Calculated properties

NpOBr₂ (Cm) was studied in r2SCAN+rVV10, where its electron mass within layers equals 5.2 m_e, its electron density of states mass equals 11 m_e, its effective density of conduction states at 300 K equals 9e+20 per cm³, its distance to the next conduction band of its spin equals 0.14 eV, its hole mass equals 7.8 m_e and its hole mass within layers equals 5.2 m_e.

Within r2SCAN+rVV10, HgAs₂S₄ (C2/m) is found to have an electron mass within layers of 0.41 m_e, an electron density of states mass of 0.43 m_e, an effective density of conduction states at 300 K of 7.1e+18 per cm³, a distance to the next conduction band of 0.31 eV, a hole mass of 1.1 m_e and a hole mass within layers of 0.76 m_e.

C₂₂H₂₈K₂O₁₄ (P1̄) was studied in r2SCAN+rVV10, where its electron mass within layers equals 4.7 m_e, its electron density of states mass equals 6.1 m_e, its effective density of conduction states at 300 K equals 3.8e+20 per cm³, its distance to the next conduction band equals 0.39 eV, its hole density of states mass equals 14 m_e and its effective density of valence states at 300 K equals 1.3e+21 per cm³.

AuSbS₂ (P1̄) was studied in r2SCAN+rVV10, where its electron mass within layers equals 0.51 m_e, its electron density of states mass equals 0.74 m_e, its effective density of conduction states at 300 K equals 1.6e+19 per cm³, its distance to the next conduction band equals 0.83 eV, its hole mass equals 0.77 m_e and its hole mass within layers equals 0.55 m_e.